## the reaction CCH2CH2CCCH2CHC* → CH2CCCH2CHC* + CH2C* on Ir(211)
harmonic transition-state theory on rev-vdW-DF2 results
remark: this method missed its lab check on barriers
log10 of the forward rate constant in s⁻¹ at 200 °C: -3.5
log10 of the forward rate constant in s⁻¹ at 300 °C: -0.4
log10 of the forward rate constant in s⁻¹ at 400 °C: 1.8
log₁₀(k_−1/s⁻¹), reverse step, per site with θ = 1 for each reacting adsorbate, T = 300 °C: -0.7

## HCOOH* dissociation into HCO* and OH* on Mo(111)
harmonic transition-state theory on rev-vdW-DF2 results
remark: this method missed its lab check on barriers
log10 of the forward rate constant in s⁻¹ at 200 °C: 12.4
log10 of the forward rate constant in s⁻¹ at 300 °C: 12.5
log10 of the forward rate constant in s⁻¹ at 400 °C: 12.6
log₁₀(k_−1/s⁻¹), reverse step, per site with θ = 1 for each reacting adsorbate, T = 300 °C: 4.7
log10 γ at 300 °C, γ = reaction probability per gas-surface collision: 0.0

## reaction Rh(acac)(CO)2* → Rh(CH3C(O)CHC(CH2)O)(CO)2* + H* on Rh(111) precovered with 5.7 NH per nm², 1.57 nm² cell, acac: acetylacetonate
harmonic transition-state theory on r²SCAN+rVV10//rev-vdW-DF2 results
remark: the same calculation in rev-vdW-DF2 missed its lab check on clean surfaces' barriers; the barrier may be too high, as the path starts above the reactants' lowest state; the slab's lower magnetic state isn't used; may be too fast, as any rise to the separated fragments isn't counted
log10 of the forward rate constant in s⁻¹ at 200 °C: 7.5
log10 of the forward rate constant in s⁻¹ at 300 °C: 8.2
log10 of the forward rate constant in s⁻¹ at 400 °C: 8.7
log₁₀ of the reaction probability per gas-surface collision at 300 °C, without blocking by the layer: 0.0

## the reaction H2* + F* → HF* + H* on Si-terminated C54-TiSi2(111)
harmonic transition-state theory on rev-vdW-DF2 results
remark: this method missed its lab check on barriers; DFT didn't follow the whole path
200 °C forward rate constant per site at unit coverages, log10(k/s⁻¹): -2.0
300 °C forward rate constant per site at unit coverages, log10(k/s⁻¹): -0.1
400 °C forward rate constant per site at unit coverages, log10(k/s⁻¹): 1.3
log₁₀(k_−1/s⁻¹), reverse step, per site with θ = 1 for each reacting adsorbate, T = 300 °C: 8.8

## surface reaction BN(ads) → B(ads) + N(ads) on Al/Ni-terminated NiAl(110)
harmonic transition-state theory on RPBE//rev-vdW-DF2 results
log10 of the forward rate constant in s⁻¹ at 200 °C: -6.5
log10 of the forward rate constant in s⁻¹ at 300 °C: -3.0
log10 of the forward rate constant in s⁻¹ at 400 °C: -0.6
log₁₀(k_−1/s⁻¹), reverse step, per site with θ = 1 for each reacting adsorbate, T = 300 °C: 4.1

## conversion of adsorbed MoO₂(NH₂)Cl₂ to adsorbed MoO₂(HCl)(NH)Cl on Mo/N-terminated β-Mo₂N(001)
harmonic transition-state theory on rev-vdW-DF2 results
remark: this method missed its lab check on barriers
log10 of the forward rate constant in s⁻¹ at 200 °C: -0.7
log10 of the forward rate constant in s⁻¹ at 300 °C: 1.8
log10 of the forward rate constant in s⁻¹ at 400 °C: 3.5
log10(k_−1/s⁻¹), reverse step, T = 300 °C: 11.4

## RuF* + * → Ru* + F* on Ru(0001), with * a surface site
harmonic transition-state theory on r²SCAN+rVV10//rev-vdW-DF2 results
remark: the same calculation in rev-vdW-DF2 missed its lab check on barriers
log10 of the forward rate constant in s⁻¹ at 200 °C: 1.5
log10 of the forward rate constant in s⁻¹ at 300 °C: 3.4
log10 of the forward rate constant in s⁻¹ at 400 °C: 4.8
log₁₀(k_−1/s⁻¹), reverse step, per site with θ = 1 for each reacting adsorbate, T = 300 °C: 9.2

## elementary step CF₂O* + * → CFO* + F* on Cu(111)
harmonic transition-state theory on r²SCAN+rVV10//rev-vdW-DF2 results
remark: the same calculation in rev-vdW-DF2 missed its lab check on barriers
log10 of the forward rate constant in s⁻¹ at 200 °C: 9.3
log10 of the forward rate constant in s⁻¹ at 300 °C: 9.6
log10 of the forward rate constant in s⁻¹ at 400 °C: 9.8
log₁₀(k_−1/s⁻¹), reverse step, per site with θ = 1 for each reacting adsorbate, T = 300 °C: 3.7
log10 γ at 300 °C, γ = reaction probability per gas-surface collision: -3.3

## the reaction MoO2Cl* → MoOCl* + O* on Mo/Si-terminated tetragonal MoSi2(110)
harmonic transition-state theory on rev-vdW-DF2 results
remark: this method missed its lab check on barriers
log10 of the forward rate constant in s⁻¹ at 200 °C: 9.7
log10 of the forward rate constant in s⁻¹ at 300 °C: 10.1
log10 of the forward rate constant in s⁻¹ at 400 °C: 10.4
log₁₀(k_−1/s⁻¹), reverse step, per site with θ = 1 for each reacting adsorbate, T = 300 °C: 7.5

## *CH₃CNCH₃ → *CH₃CNCH₂ + *H on the Al/Ir-terminated IrAl(110) facet
harmonic transition-state theory on r²SCAN+rVV10//rev-vdW-DF2 results
remark: the same calculation in rev-vdW-DF2 missed its lab check on barriers; a stray imaginary mode, so a lower structure may lie near
log10 of the forward rate constant in s⁻¹ at 200 °C: 1.1
log10 of the forward rate constant in s⁻¹ at 300 °C: 3.2
log10 of the forward rate constant in s⁻¹ at 400 °C: 4.6
log₁₀(k_−1/s⁻¹), reverse step, per site with θ = 1 for each reacting adsorbate, T = 300 °C: 6.3

## WO₂Cl₂* + Zn* → WO₂Cl* + ZnCl* on W(110)
harmonic transition-state theory on optB88-vdW//rev-vdW-DF2 results
remark: the same calculation in rev-vdW-DF2 missed its lab check on barriers; a pose with a barely broken bond is lower; only an estimate, as no saddle converged
200 °C forward rate constant per site at unit coverages, log10(k/s⁻¹): 10.0
300 °C forward rate constant per site at unit coverages, log10(k/s⁻¹): 10.4
400 °C forward rate constant per site at unit coverages, log10(k/s⁻¹): 10.7

## I atom transfer from adsorbed SiI₃ to the Si-terminated TaSi₂(10-12) surface, leaving SiI₂*
harmonic transition-state theory on optB88-vdW//rev-vdW-DF2 results
remark: the same calculation in rev-vdW-DF2 missed its lab check on barriers
log10 of the forward rate constant in s⁻¹ at 200 °C: 11.8
log10 of the forward rate constant in s⁻¹ at 300 °C: 11.9
log10 of the forward rate constant in s⁻¹ at 400 °C: 12.0

## the reaction SiH2I2* → SiHI2* + H* on Si-terminated CoSi2(111) precovered with 16.1 Si per nm², 1.12 nm² cell
harmonic transition-state theory on r²SCAN+rVV10//rev-vdW-DF2 results
remark: the same calculation in rev-vdW-DF2 missed its lab check on clean surfaces' barriers
log10 of the forward rate constant in s⁻¹ at 200 °C: 8.7
log10 of the forward rate constant in s⁻¹ at 300 °C: 9.4
log10 of the forward rate constant in s⁻¹ at 400 °C: 9.9
log₁₀(k_−1/s⁻¹), reverse step, per site with θ = 1 for each reacting adsorbate, T = 300 °C: 0.3
log10 γ at 300 °C, γ = reaction probability per gas-surface collision: -3.1